First-principles data

r2SCAN on HSE06 geometries run on monoclinic ZrO2, zirconium-site molybdenum (Mo_Zr), charge 0, spin 1, about C1 symmetry, nucleus: O with 1 Mo at 2.12 Å and 3 Zr at 2.16 to 2.26 Å, 2.12 Å from the atom with the most spin (remark: in a test radical the isotropic part was over 25% off the all-electron value) finished: isotropic ¹⁷O hyperfine coupling a = -2.78 MHz, axial ¹⁷O hyperfine coupling b (A∥ = a + 2b) = -2.52 MHz
DD-PBE0 on HSE06 geometries run on corundum (Al2O3), complex of oxygen-site nitrogen and aluminum-site silicon (N_O–Si_Al), charge +1, spin 1/2, about C1 symmetry, nucleus: O with 1 Si at 1.86 Å and 3 Al at 1.89 to 2.01 Å, 2.56 Å from the atom with the most spin finished: isotropic ¹⁷O hyperfine coupling a = -8.58 MHz, axial ¹⁷O hyperfine coupling b (A∥ = a + 2b) = -5.47 MHz, quadrupole coupling eQVzz/h of ¹⁷O = 2.81 MHz, net spin on the atom (in its Voronoi cell) = 0.029 electrons
DD-PBE0 on HSE06 geometries run on MgO, complex of magnesium-site boron and a magnesium vacancy (B_Mg–V_Mg), charge 0, spin 1/2, about Cs symmetry, nucleus: O with 6 Mg at 2.08 to 2.14 Å, 2.93 Å from the atom with the most spin, mean of 2 alike (remark: HSE06, which gave the structure, may spread the hole too far) finished: isotropic ¹⁷O hyperfine coupling a = -2.44 MHz, axial ¹⁷O hyperfine coupling b (A∥ = a + 2b) = -4.24 MHz, quadrupole coupling eQVzz/h of ¹⁷O = -0.62 MHz, net spin on the atom (in its Voronoi cell) = 0.022 electrons
PBEsol on HSE06 geometries run on tetragonal rutile SnO2, tin-site nickel (Ni_Sn), charge -1, spin 3/2, about D2h symmetry, nucleus: O with 1 Ni at 2.01 Å and 2 Sn at 2.05 Å, 2.01 Å from the atom with the most spin, mean of 2 alike (remark: the ground state is unsure) finished: isotropic ¹⁷O hyperfine coupling a = -26.4 MHz, axial ¹⁷O hyperfine coupling b (A∥ = a + 2b) = -2.99 MHz, quadrupole coupling eQVzz/h of ¹⁷O = 5.57 MHz, net spin on the atom (in its Voronoi cell) = 0.163 electrons
HSE06 run on hexagonal La2O3, complex of lanthanum-site strontium and lanthanum-site yttrium (Sr_La–Y_La), charge 0, spin 1/2, about C1 symmetry, nucleus: O with 1 Y at 2.42 Å, 1 O at 2.49 Å, 3 La at 2.66 to 2.93 Å and 1 Sr at 2.72 Å, with the most spin (remark: a lower, rearranged state exists) finished: isotropic ¹⁷O hyperfine coupling a = -48.2 MHz, axial ¹⁷O hyperfine coupling b (A∥ = a + 2b) = -89.7 MHz, quadrupole coupling eQVzz/h of ¹⁷O = -10.8 MHz, field-gradient asymmetry η = 0.09, net spin on the atom (in its Voronoi cell) = 0.602 electrons, net s spin on the atom (in its PAW sphere) = 0.010 electrons
HSE06 run on rutile GeO2, complex of germanium-site aluminum and germanium-site gallium (Al_Ge–Ga_Ge), charge 0, spin 1, about Cs symmetry, nucleus: O with 2 Ge at 1.85 to 1.89 Å and 1 Al at 1.89 Å, 2.68 Å from the atom with the most spin, mean of 2 alike finished: isotropic ¹⁷O hyperfine coupling a = -1.84 MHz, axial ¹⁷O hyperfine coupling b (A∥ = a + 2b) = -2.55 MHz, quadrupole coupling eQVzz/h of ¹⁷O = 6.05 MHz, field-gradient asymmetry η = 0.79, net spin on the atom (in its Voronoi cell) = 0.034 electrons, net s spin on the atom (in its PAW sphere) = 0.001 electrons
DD-PBE0 on HSE06 geometries run on beta-Ga2O3, gallium-site strontium (Sr_Ga), charge +2, spin 3/2, on the Ga site with 6 O at a mean 2.00 Å, about Cs symmetry, nucleus: O with 2 Ga at 1.87 Å and 1 Sr at 2.34 Å, 3.82 Å from the atom with the most spin (remark: a lower, rearranged state exists; a state with opposed spins is lower; the ground state is unsure) finished: isotropic ¹⁷O hyperfine coupling a = -31.9 MHz, axial ¹⁷O hyperfine coupling b (A∥ = a + 2b) = -28.5 MHz, net spin on the atom (in its Voronoi cell) = 0.533 electrons
DD-PBE0 on HSE06 geometries run on orthorhombic HfO2 (Pca21, orthorhombic), hafnium-site tungsten (W_Hf), charge -1, spin 3/2, about C1 symmetry, nucleus: O with 3 Hf at 2.10 to 2.23 Å and 1 W at 2.23 Å, 2.23 Å from the atom with the most spin (remark: the electron may be partly the host's own) finished: isotropic ¹⁷O hyperfine coupling a = -4.43 MHz, axial ¹⁷O hyperfine coupling b (A∥ = a + 2b) = 1.37 MHz, quadrupole coupling eQVzz/h of ¹⁷O = -1.74 MHz, net spin on the atom (in its Voronoi cell) = 0.072 electrons
HSE06 run on HfSiO4 (I41/amd), F on O's site next to Y on Hf's site, charge +1, spin 1/2, about Cs symmetry, nucleus: O with 1 Si at 1.61 Å, 1 Y at 2.20 Å and 1 Hf at 2.23 Å, 2.98 Å from the atom with the most spin, mean of 2 alike finished: isotropic ¹⁷O hyperfine coupling a = -3.47 MHz, axial ¹⁷O hyperfine coupling b (A∥ = a + 2b) = -4.84 MHz, net spin on the atom (in its Voronoi cell) = 0.026 electrons, net s spin on the atom (in its PAW sphere) = 0.001 electrons, net p spin on the atom (in its PAW sphere) = 0.025 electrons
PBEsol on HSE06 geometries run on HfZrO4 (Pc, monoclinic), complex of hafnium-site silicon and hafnium-site tantalum (Si_Hf–Ta_Hf), polar orthorhombic phase, Hf and Zr in alternate (001) planes, charge 0, spin 1/2, about C1 symmetry, nucleus: O with 1 Ta at 1.95 Å and 2 Zr at 2.03 to 2.11 Å, 1.95 Å from the atom with the most spin (remark: this charge is never the stable one) finished: isotropic ¹⁷O hyperfine coupling a = 2.71 MHz, axial ¹⁷O hyperfine coupling b (A∥ = a + 2b) = -1.55 MHz, quadrupole coupling eQVzz/h of ¹⁷O = 1.45 MHz, net spin on the atom (in its Voronoi cell) = 0.016 electrons
PBEsol on HSE06 geometries run on ZnO, complex of zinc-site lithium and zinc-site sodium (Li_Zn–Na_Zn), charge -1, spin 1/2, about C1 symmetry, nucleus: O with 4 Zn at 1.95 to 1.99 Å, 3.0 Å from the atom with the most spin finished: isotropic ¹⁷O hyperfine coupling a = -0.59 MHz, axial ¹⁷O hyperfine coupling b (A∥ = a + 2b) = -5.88 MHz, quadrupole coupling eQVzz/h of ¹⁷O = -0.55 MHz, net spin on the atom (in its Voronoi cell) = 0.034 electrons
HSE06 run on alpha-quartz SiO2 (P3221, trigonal), complex of silicon-site hafnium and an oxygen self-interstitial (Hf_Si–O_i), charge +2, spin 1, about C1 symmetry, nucleus: O with 1 Si at 1.62 Å and 1 Hf at 1.93 Å, 2.57 Å from the atom with the most spin finished: isotropic ¹⁷O hyperfine coupling a = -4.93 MHz, axial ¹⁷O hyperfine coupling b (A∥ = a + 2b) = -2.75 MHz, quadrupole coupling eQVzz/h of ¹⁷O = -3.30 MHz, field-gradient asymmetry η = 0.09, net spin on the atom (in its Voronoi cell) = 0.029 electrons, net s spin on the atom (in its PAW sphere) = 0.001 electrons